DFT results

[one-shot HSE06 on r2SCAN+rVV10 orbitals and geometries] a free-standing (101) film of 8 cation layers cut from polar orthorhombic (Pca21) ZrO2, polar axis c, with 1 × (F⁻ added on the positive face and H⁺ added on the negative face) per 37 Å² cell (remark: not checked against measurements; the bare film is only metastable): total-energy change per pair of compensating surface charges, relative to the bare film, with HF consumed (negative if favored) = -3.413 eV
[HSE06 on r2SCAN+rVV10 geometries] antipolar o-HfO2 (100) film (Pbca, freestanding, 6 cation layers thick), reference cell for hkl: 10.0 × 5.2 × 5.0 Å, adsorbate loading per face: 1 HF per 26 Å² (remark: not checked against measurements; the bare film is only metastable): adsorption energy per HF relative to the bare film (negative if favorable) = -2.308 eV
[PBEsol on r2SCAN+rVV10 geometries] a free-standing (110) film of 6 cation layers cut from tetragonal (P42/nmc) Hf0.5Zr0.5O2, indexed on a 3.6 × 3.6 × 5.2 Å cell, Hf and Zr in alternate planes, with 1 × (O replaced by 2 Cl) on each face per 26 Å² cell (remark: not checked against measurements; the film left that phase as it relaxed, and what it became depends on the search; the bare film is only metastable): reaction energy ΔEr of the pristine film with HCl, releasing H2O, per O replaced by 2 Cl (negative if favourable) = -1.959 eV
[r2SCAN+rVV10] substrate-free film of 6 cation layers cut parallel to (0001) from a wurtzite-type ZnO crystal (P63mc), 2×2 surface unit cell (36 Å²) with 1 each of OH⁻ and H⁺ adsorbed on the positive and negative sides, respectively (remark: not checked against measurements; unsure, as the film's gap is nearly or fully closed in r2SCAN+rVV10; includes the effect of the field from its faces' net charge; the bare film is only metastable): total-energy change per pair of compensating surface charges, relative to the bare film, with H2O consumed (negative if favored) = -3.634 eV